V5Mo3 intermetallic (space group #123), (110)-oriented surface, film 4.3 angstroms in thickness by r2SCAN+rVV10 => surface energy 3.12 J/m²
Ca2GaAl (space group Cmcm), neutral Al vacancy, 32-atom cell, from the pure elements by AM05 (remark: doubtful: it includes the strain energy of another functional's geometry) => E_form 1.33 eV